First-principles data

Crystal; Symmetry; System; Method; Defect formation enthalpy ΔH_f [eV]
ordered Ga0.5Al0.5N; P3m1, no. 156; neutral aluminum vacancy, 36-atom host supercell, chemical potentials taken from the elemental phases; MACE-MPA-0 (machine-learned potential); 8.32